First-principles data

| Formula | Space group | Theory | Magnetic moment per atom [μ_B/atom] |
|---|---|---|---|
| Na₄AlGe | No. 38 | DFT-r2SCAN | 0.00 |
| Hf₂PS | No. 187 | DFT-r2SCAN | 0.17 |
| Ga3O3(PO4) | R3m | DFT-r2SCAN | 0.00 |
| ZnGeO₃ | No. 167 | DFT-HSE06 | 0.00 |
| CsRb₂AuO₂ | No. 58 | DFT-r2SCAN | 0.00 |
| Be2(BO3)(ClO2) | C2 | r²SCAN+rVV10 | 0.00 |
| Zn5SbTe3Br | P1 | r²SCAN+rVV10 | 0.00 |
| Li₂Tl₂In | No. 139 | DFT-r2SCAN | 0.00 |
| SrCd₂In₂ | No. 139 | DFT-PBEsol | 0.00 |
| VIrGe | No. 62 | DFT-r2SCAN | 0.00 |
| ZnInGaAl₂ | No. 107 | DFT-r2SCAN | 0.00 |
| Ni2MnAl | Fm-3m | DFT-r2SCAN | 1.20 |
| ordered BaHf₀.₅Zr₀.₅O₃ | No. 123 | DFT-r2SCAN | 0.00 |
| Rh₂S₃ | No. 60 | DFT-r2SCAN | 0.00 |
| RbCu₄TeS₂ | No. 123 | DFT-r2SCAN | 0.00 |
| Ba₃SrPtHg₃ | No. 166 | r²SCAN+rVV10 | 0.00 |